First-principles data

An O atom (bonded to 2 In and 1 Ga; 3.42 Å from the defect) at an O vacancy holding two H (charge 0; as two H on metals; the missing O was bonded to 1 In and 2 Ga; nearest metals Ga at 2.0 Å, Ga at 2.0 Å, In at 2.4 Å, Zn at 2.9 Å and Zn at 3.0 Å) in amorphous-phase InGaZnO4 was studied in r2SCAN meta-GGA (remark: not checked against measurements; a learned potential made the glass; with the core hole its sign may differ), where its initial-state contribution to the O 1s binding energy shift from the average over O atoms in the defect-free film equals -0.38 eV and its initial-state chemical shift of the O 1s XPS binding energy from the same atom's defect-free value equals 0.20 eV.

the gas-phase reaction Hf(N(CH3)2)3Cp + cyclo[NHSiH2NHSiH2] → Hf(cyclo[NSiH2NHSiH2])(N(CH3)2)2Cp + HN(CH3)2 (second reactant: a molecular model of a silazane ring of two Si; surface modeled: silicon nitride) was studied in ωB97X-D3(BJ) (remark: a structure keeps a stray imaginary mode), where its S(products) − S(reactants) at 298 K and 1 bar equals -5.0 J/(mol K) and its zero-point vibrational energy contribution to the heat of reaction equals 5.3 kJ/mol.

Within HSE06 on r2SCAN geometries, a Zn atom (bonded to 4 O at 1.92 to 2.06 Å) in amorphous phase of In-Ga-Zn-O with 1:1:2 cation stoichiometry (defect-free, melt-quenched sample 5) (remark: such values missed their lab check; a learned potential made the glass) is found to have a nuclear quadrupole coupling constant C_Q of ⁶⁷Zn of 29.7 MHz.

Within HSE06 hybrid DFT, C on Si's site next to Ge on Si's site in alpha-quartz SiO2 (P3221) (charge -1, spin 1/2, about C1 symmetry, nucleus: O with 1 Si at 1.60 Å and 1 Ge at 1.81 Å, 1.81 Å from the atom with the most spin) (remark: this charge is never the stable one) is found to have a ¹⁷O Fermi contact term of -58.5 MHz, a ¹⁷O anisotropic hfi parameter (A∥ − a)/2 of -6.00 MHz, an e²qQ/h for ¹⁷O of -6.13 MHz, a η_EFG of 0.27, a spin density integrated over the atom's Voronoi cell of 0.038 electrons and a Ns↑ − Ns↓ in the atom's PAW sphere of 0.006 electrons.